With r2SCAN, we obtain for an added bromine atom in amorphous TaN (lowest-energy site, averaged over cells) (remark: a most stable site has a host atom moved to another place, and a lower one may have been missed; a learned potential made the glass) a bromine–host closest-approach distance of 2.62 Å and a CN of Br of 8.